Calculated properties

Mo4Cr3WMn4In4 [P-43m] / AM05 / DOS near E_F (about ±0.4 eV): 0.963 states/eV per atom / spin polarisation near the Fermi level: -36.89 % / largest local spin magnetic moment μ_spin: 1.422 Bohr magnetons
Li3PSe4 [Pmn2_1, #31] / PBEsol / mean atomic volume: 22.6 A^3/atom
F6NaRhSr [P312, #149], +1.6% biaxial strain in the (0001) plane / PBEsol+DMFT / largest long-lived d-shell local moment in the paramagnetic state: 0.034 Bohr magnetons / maximum instantaneous local moment of a d shell: 0.779 Bohr magnetons
MoNb4Re [Cmmm, #65] / r2SCAN / mean atomic volume: 16.9 A^3/atom
LaHgSbS [R-3m], -1.2% biaxial strain in the (0001) plane / PBEsol / strain energy per atom: 3.263 meV/atom / average in-plane stress (σ_xx + σ_yy)/2 (tensile > 0): -1.545 GPa
Co3Fe3Ni4 [P3m1, #156] / r2SCAN / heat of formation: 0.02 eV per atom
CN [F-43m] / MS-PBEl / theoretical band-gap energy: 0.00 eV
PSeTi [Immm, #71] / vdW-DF2 / DOS near E_F (about ±0.2 eV): 0.158 states/eV per atom